First-principles data

amorphous SiO2 with 4.1 OH/nm², band of the Ru-C stretch of CH bonded to two C and Ru (the lower in wavenumber of 2 such; one mode per cell) at the reacting site before the step O-H* + O-Ru(EtCp)* → (O)2Ru* + EtCpH (earlier: Ru(EtCp)(dmpd) binds at O-H and loses dmpd as Hdmpd; dmpd = 2,4-dimethylpentadienyl), simulation cell of 1.5 nm² by r2SCAN+rVV10 (remark: such values missed their lab check in r2SCAN+rVV10; one small patch, and a learned potential made the glass) -> harmonic wavenumber 436 cm-1, harmonic wavenumber with D in place of H 408 cm-1